DFT results

Within ωB97M-V/SMD//B3LYP-D4, the combined attack of HF and H₃O⁺ on a Si(CH₃)(NH₂)₂-NHSiH₃ cluster representing SiCN with Si–N bond rupture in aqueous medium (3 further explicit waters, etchant at 1 mol/L, its parts already together, associative path) (remark: this method missed its lab check; the change with temperature is unreliable; probably overstates the barrier, as another protonated group would leave first; another path, with a much lower barrier, may be taken instead; ωB97M-V's Si-N barriers are far below those from measured etch rates) is found to have a Gibbs energy of activation at 80 °C taken as the largest increase from the reactants or any preceding minimum of 53.7 kJ/mol and a base-10 logarithm of the per-bond Eyring rate in s⁻¹ at 80 °C and a pre-associated etchant concentration of 1 mol L⁻¹ of 4.9.
interstitial-type O defect near the boundary of non-crystalline HfO₂ on non-crystalline In₃GaZn₂O₈ (1.8 Å into the amorphous In3GaZn2O8 from interface 1, bonded to 1 Hf + 1 In + 1 O at charge +2, bonded to 2 Hf + 1 Zn at charge -2) was studied in hybrid DFT (HSE06) (remark: one site in one model; one charge is only metastable; the glass itself may hold the carrier; its depth differs with its charge; this method missed its lab check), where its E(+2/+1) − EV, with EV of amorphous In₃GaZn₂O₈ equals -0.46 eV, its E_CBM(a-In₃GaZn₂O₈) − ε(+2/+1) equals 2.73 eV, its E(+2/+1) − EV, with EV of amorphous HfO₂ equals -0.12 eV and its E_CBM(a-HfO₂) − ε(+2/+1) equals 5.67 eV.
An O atom (bonded to 2 In and 1 Ga; 3.56 Å from the defect) at an O vacancy (charge 0; the missing O was bonded to 2 In and 1 Ga; nearest metals Ga at 1.6 Å, In at 2.0 Å, In at 2.6 Å, In at 2.9 Å and In at 3.7 Å) in In-Ga-O in the amorphous phase (In:Ga at. ratio 3:1) was studied in DFT (r2SCAN) (remark: such values missed their lab check; a learned potential made the glass), where its C_Q (e²qQ/h) of ¹⁷O equals 5.43 MHz and its EFG asymmetry parameter η equals 0.38.
Within optB88-vdW//r2SCAN+rVV10, the reaction [C2H3O2]* + MoF6 → F* + [C2H3O2]MoF5 at a full inhibitor layer of acetic acid (bound by AcOH + OH* → C2H3O2* + H2O; 3.4 per nm²) on amorphous SiO₂ with 4.1 OH/nm² (1.45 nm² cell) (remark: not checked against measurements; one patch of a glass that a learned potential made; the slab has a lower form) is found to have a reaction energy to the adsorbed products, relative to the separated reactants of -0.85 eV.
Within RPBE on r2SCAN geometries, W_i in amorphous TiSi (relaxed from the largest voids, mean over sites) (remark: the same calculation in r2SCAN missed its lab check; a learned potential made the glass; single hops understate the barrier to diffusion) is found to have a lowest single-hop migration barrier of 1.57 eV and a saddle-point solution energy of the lowest-barrier hop vs. bulk W of 1.97 eV.
gaseous NiOF (name: fluorooxonickel) was studied in ωB97M-V//ωB97X-D3(BJ) (remark: not checked against measurements; unsure, as CCSD(T) disagrees; the double hybrid and the other functionals disagree; a ground state's spin is unsure), where its adiabatic IP equals 11.46 eV.
The reaction [C2H2N3]* + Mo(CO)6 → [C2H2N3]Mo(CO)5* + CO at a full inhibitor layer of 1,2,4-triazole (bound by triazole + NH2* → C2H2N3* + NH3; 3.4 per nm²), less one molecule per cell, on amorphous Si₃N₄ with surface densities of 4.3 NH₂ and 4.3 NH per nm² (1.16 nm² cell) was studied in r2SCAN+rVV10 (remark: one patch of a glass that a learned potential made; the slab has a lower form), where its Bader charge of the reacting N atom at the transition state equals -1.23 e, its Bader charge of the reacting Mo atom at the transition state equals 1.44 e and its Bader charge of the reacting C atom at the transition state equals 1.16 e.
Rh_{Mo} in 2H-MoS₂ (P6₃/mmc, #194) was studied in hybrid DFT (HSE06), where its free-to-bound emission linewidth at 300 K (electron capture in charge state 0) equals 0.20 eV.
Within r2SCAN + a Boltzmann size-effect model, Ag₂SrSi₂ (I4/mmm, #139) ((110) top surface, current in that plane and perpendicular to [1-11], single crystal with fully diffuse surfaces) (remark: not checked against measurements; its bulk resistivity comes from a calculation that missed its lab check) is found to have a resistivity at 295 K for a film thickness of 5 nm of 25.1 uOhm cm, a resistivity at 295 K for a film thickness of 10 nm of 18.1 uOhm cm and a resistivity at 295 K for a film thickness of 20 nm of 14.3 uOhm cm.
the gas-phase dissociative electron attachment e⁻ + SeCl(SMe) → Se(SMe)⁻ + Cl was studied in CCSD(T)//ωB97X-D3(BJ) (remark: not checked against measurements), where its thermochemical onset at 0 K equals 0.47 eV.
vacant O site near the boundary between non-crystalline SiO₂ and non-crystalline InGaZnO₄ (model 2) (2.1 Å into the amorphous InGaZnO4 from interface 2, at a site bonded to 1 Ga + 2 In + 1 Zn) was studied in hybrid DFT (HSE06) (remark: one site in one model; one charge is only metastable; the glass itself may hold the carrier; not converged with the cell's size; a lower structure may be missing; this method missed its lab check; includes rebonding), where its mass-weighted atomic displacement on charge capture or emission, ΔQ (+2/0) equals 19.1 amu^½ Å.
Within r2SCAN+rVV10, a wurtzite-type Al₀.₆₇Sc₀.₃₃N(0001) capacitor with Ti-terminated TiN(111) electrodes at zero bias (8 cation planes thick, ordered alloy with zigzag chains of the rarer cation, rock-salt TiN strained to fit the film, abrupt single-domain model, with 1 N added for each outermost cation at its top interface, polarized toward the top interface, planes counted from the interface that the polarization points away from) (remark: not checked against measurements; the electrode is strained by up to 5.6%) is found to have a mean QTAIM charge of the cations in cation plane 1 of 2.15 e, a mean QTAIM charge of the cations in cation plane 2 of 2.23 e, a mean QTAIM charge of the cations in cation plane 3 of 2.23 e, a mean QTAIM charge of the cations in cation plane 4 of 2.22 e, a mean QTAIM charge of the cations in cation plane 5 of 2.22 e and a mean QTAIM charge of the cations in cation plane 6 of 2.23 e.